First-principles data

cubic diamond (carbon), sulfur on a lattice site paired with sulfur on a lattice site, charge -2, Cs symmetry by HSE06 at r2SCAN's lattice -> average distance between the defect S and its 2 neighbouring C atoms in a supercell of 96 lattice sites sampled at a single k-point 1.668 Å